Computed values

IrSi (space group Pnma), on the lattice of NiSi by DFT (r2SCAN) => density of states within about 0.4 eV of the Fermi level 0.436 states/eV per atom
monoclinic Ge₂PtSe₆ (space group C2/m) by rVV10 => density of states within about 0.4 eV of the Fermi level 0.258 states/eV per atom, highest zone-centre vibration of the computed cell 232.4 cm⁻¹